We ran HSE06 ΔSCF on a Si atom (bonded to 1 H at 1.70 Å and 4 Si at 2.34 to 2.52 Å; bonded to the added H; 7.0 Å into the Si from the interface) at interstitial H (charge -1; 8.4 Å into the Si from the interface) in a stack of SiO2 on Si(110) (remark: atoms' shifts narrowly missed their lab check; one small model of the interface; the frozen core made Si's shifts 12% too large in test molecules) and found that its Si 2p core-level shift relative to the mean binding energy inside defect-free Si is -0.46 eV.
When a Si atom (bonded to 1 O at 1.62 Å, 1 N at 1.75 Å and 2 Si at 2.30 to 2.39 Å; 1.8 Å from the defect's centre; 0.8 Å into the Si0.75Ge0.25 from the interface) at an N dangling bond (backed by two Si) (charge 0; spin moment 1 μB; 0.2 Å into the Si0.75Ge0.25 from the interface) in a stack of nitrided SiO2 on Si0.75Ge0.25(110) strained to Si is calculated with HSE06 ΔSCF (remark: atoms' shifts narrowly missed their lab check; one small model of the interface; the mean of any spin-split line; the defect has rebonded away from its first site; the frozen core made Si's shifts 12% too large in test molecules), the ΔBE(Si 2p) vs. the interior average of defect-free Si0.75Ge0.25 is 1.33 eV.
We ran r2SCAN ΔSCF on the Al–Cl complex (Al(Si)–Cl(C)) in 4H-silicon carbide (4H polytype, charge 0, on the Si site with 4 C at 1.89 to 1.90 Å and the C site with 4 Si at 1.88 to 1.90 Å, atom: Si with 3 C at 1.85 Å and 3 Si at 2.48 to 2.50 Å, 2.6 Å from the defect) (remark: such values missed their lab check; the frozen core may make Si's shifts 10 to 20% too large) and found that its Si 2p BE shift referenced to the same crystallographic site in the pristine host is -1.15 eV, its Si 2p core-level binding energy shift relative to the average over Si sites in the perfect crystal is -1.17 eV, its Si 2p initial-state CLS vs. the equivalent site in defect-free bulk is -0.62 eV and its final-state relaxation contribution to the Si 2p BE shift from the perfect-lattice value at the same site is -0.53 eV.
We ran r2SCAN ΔSCF on HSE06 geometries on a Si atom (bonded to 3 O at 1.62 to 1.67 Å and 1 Si at 2.48 Å; 1.4 Å from the defect's centre; 4.4 Å into the amorphous SiO2 from the interface) at an O vacancy (charge 0; 5.4 Å into the amorphous SiO2 from the interface) in a stack of SiO2 on 4H-SiC(1-100) (remark: atoms' shifts narrowly missed their lab check; one small model of the interface; the frozen core made Si's shifts 12% too large in test molecules) and found that its Si 2p core-level shift relative to the same atom in the defect-free structure is -0.69 eV.
We ran HSE06 ΔSCF on a Si atom (bonded to 1 Cl at 2.14 Å and 3 Si at 2.31 to 2.41 Å; bonded to the added Cl; 1.0 Å into the Si from the interface) at a Si dangling bond (backed by three Si) with added Cl (charge 0; at the interface) in a stack of HfO2-on-silicon system with (001) substrate orientation (remark: atoms' shifts narrowly missed their lab check; one small model of the interface; the frozen core made Si's shifts 12% too large in test molecules) and found that its Si 2p core-level shift relative to the mean binding energy inside defect-free Si is 0.72 eV.
We ran r2SCAN ΔSCF on HSE06 geometries on a Si atom (bonded to 1 H at 1.47 Å, 2 O at 1.62 to 1.76 Å and 1 Si at 2.31 Å; bonded to the added H; 0.2 Å into the Si0.5Ge0.5 from the interface) at interstitial H (charge +1; 0.4 Å into the amorphous SiO2 from the interface) in a stack of SiO2/Si0.5Ge0.5(001) strained to Si (remark: atoms' shifts narrowly missed their lab check; one small model of the interface; the alloy is an ordered stand-in; includes a wider rearrangement of the stack; the frozen core made Si's shifts 12% too large in test molecules) and found that its Si 2p core-level shift relative to the same atom in the defect-free structure is 0.54 eV.
When the Au–Te complex (Au(Si)–Te(Si)) in silicon (charge -1, atom: Si with 3 Si at 2.32 to 2.33 Å and 1 Au at 2.34 Å, 2.3 Å from the defect) is calculated with PBEsol ΔSCF on r2SCAN geometries (remark: such values missed their lab check; one k-point can split like atoms by about 0.3 eV; the frozen core may make Si's shifts 10 to 20% too large), the Si 2p core-level shift relative to the perfect crystal is -0.95 eV.
When a Si atom (bonded to 3 N at 1.76 to 1.83 Å and 1 Si at 2.58 Å; 1.3 Å from the defect's centre; 3.3 Å into the amorphous Si3N4 from the interface at the N face (000-1) of Al0.25Ga0.75N) at an N vacancy (charge +1; 4.0 Å into the amorphous Si3N4 from the interface at the N face (000-1) of Al0.25Ga0.75N) in a stack of Si3N4/Al0.25Ga0.75N stack with interfaces on the polar Al0.25Ga0.75N faces is calculated with r2SCAN ΔSCF on HSE06 geometries (remark: atoms' shifts narrowly missed their lab check; one small model of the interface; the frozen core made Si's shifts 12% too large in test molecules), the Si 2p core-level shift relative to the same atom in the defect-free structure is 0.50 eV.
When a Si atom (bonded to 5 O at 1.65 to 1.83 Å; 2.3 Å from the defect's centre; 1.1 Å into the amorphous SiO2 from the interface) at interstitial H (charge +1; 1.5 Å into the amorphous SiO2 from the interface) in a stack of monoclinic-phase (001) HfO2 on top of a-SiO2 is calculated with r2SCAN ΔSCF on HSE06 geometries (remark: atoms' shifts narrowly missed their lab check; one small model of the interface; the frozen core made Si's shifts 12% too large in test molecules), the ΔEB(Si 2p) referenced to the average line position inside the a-SiO2 layer without the defect is 0.14 eV.
We ran r2SCAN ΔSCF on HSE06 geometries on a Si atom (bonded to 3 N at 1.79 to 2.07 Å; 3.5 Å from the defect's centre; 6.2 Å into the amorphous Si3N4 from the other interface) at an N vacancy (charge -3; 4.6 Å into the amorphous Si3N4 from the interface) in a stack of SiO2/Si3N4 stack (remark: atoms' shifts narrowly missed their lab check; one small model of the interface; atoms move off their sites; the frozen core made Si's shifts 12% too large in test molecules; not converged with the cell's size) and found that its Si 2p core-level shift relative to the same atom in the defect-free structure is -3.28 eV.
We ran r2SCAN ΔSCF on HSE06 geometries on a Si atom (bonded to 1 H at 1.43 Å and 3 N at 1.71 to 1.76 Å; bonded to the added H; 3.6 Å into the amorphous Si3N4 from the interface) at interstitial H (charge -1; 4.6 Å into the amorphous Si3N4 from the interface) in a stack of Si3N4 on Si(001) (remark: atoms' shifts narrowly missed their lab check; one small model of the interface; the frozen core made Si's shifts 12% too large in test molecules) and found that its Si 2p core-level shift relative to the same atom in the defect-free structure is -1.33 eV.
When the Si–Sn complex (Si(As)–Sn(Ga)) in gallium arsenide (charge 0, atom: Si with 3 Ga at 2.38 Å and 1 Sn at 2.53 Å, part of the defect) is calculated with r2SCAN ΔSCF (remark: such values missed their lab check; one k-point can split like atoms by about 0.3 eV; the frozen core may make Si's shifts 10 to 20% too large), the Si 2p BE shift referenced to the silicon-on-gallium defect with charge +1 is -2.45 eV, the Si 2p initial-state CLS vs. Si_Ga (q = +1) is -2.38 eV and the final-state relaxation contribution to the Si 2p BE shift (reference: Si on the Ga sublattice at charge +1) is -0.07 eV.
When a Si atom (bonded to 3 Si at 2.33 to 2.34 Å and 1 Ge at 2.38 Å; 2.6 Å from the defect's centre; 0.7 Å into the Si from the interface) at interstitial H (charge -1; 0.5 Å into the Si from the interface) in a stack of pseudomorphic Si0.5Ge0.5 on Si(001) is calculated with PBEsol ΔSCF on HSE06 geometries (remark: atoms' shifts narrowly missed their lab check; one small model of the interface; the frozen core made Si's shifts 12% too large in test molecules), the Si 2p core-level shift relative to the same atom in the defect-free structure is -0.41 eV, the Si 2p chemical shift due to initial-state effects, relative to the same atom in the defect-free system is -0.39 eV and the final-state contribution to the Si 2p core-level shift relative to the same atom without the defect is -0.02 eV.
We ran HSE06 ΔSCF on a Si atom (bonded to 2 O at 1.64 to 1.66 Å, 1 Si at 2.31 Å and 1 Ge at 2.33 Å; bonded to the added O; 0.7 Å into the Si0.75Ge0.25 from the Si0.75Ge0.25/SiO2 interface at the channel's upper face) at a Si dangling bond (backed by one Ge, one O and one Si) with added OH (charge 0; 0.2 Å into the amorphous SiO2 from the Si0.75Ge0.25/SiO2 interface at the channel's upper face) in a stack of HfO2/SiO2/Si0.75Ge0.25(001) (channel strained to Si) (remark: atoms' shifts narrowly missed their lab check; one small model of the interface; the alloy is an ordered stand-in; the frozen core made Si's shifts 12% too large in test molecules) and found that its ΔBE(Si 2p) vs. the interior average of defect-free Si0.75Ge0.25 is 1.44 eV.
We ran HSE06 ΔSCF on a Si atom (bonded to 2 O at 1.62 to 1.63 Å and 2 Si at 2.37 to 2.42 Å; bonded to the added O; 0.9 Å into the Si from the interface) at a regular Si-Si bond with added O (charge 0; 0.9 Å into the Si from the interface) in a stack of Si4O5N2 on Si(001) (remark: atoms' shifts narrowly missed their lab check; one small model of the interface; the frozen core made Si's shifts 12% too large in test molecules) and found that its Si 2p core-level shift relative to the mean binding energy inside defect-free Si is 1.86 eV.
We ran r2SCAN ΔSCF on HSE06 geometries on a Si atom (bonded to 3 O at 1.62 to 1.65 Å and 1 Si at 2.39 Å; 1.2 Å from the defect's centre; 6.1 Å into the amorphous HfSiO4 from the interface) at an O vacancy (charge 0; 5.7 Å into the amorphous HfSiO4 from the interface) in a stack of HfSiO4 on Si(001) (remark: atoms' shifts narrowly missed their lab check; one small model of the interface; the frozen core made Si's shifts 12% too large in test molecules) and found that its Si 2p core-level shift relative to the same atom in the defect-free structure is -0.62 eV.